Compound; System; Functional; Remark; Coating-induced work function change [eV]
bare Ir(111) surface; ordered monolayer of the thiol C12H23F3S (R-SH → RS* + ½ H2, R = 12,12,12-trifluorododecyl), grafting density 3.14 molecules/nm², 1 per simulation cell; rev-vdW-DF2; "this kind of calculation missed its lab check; such changes were mostly too negative"; -0.67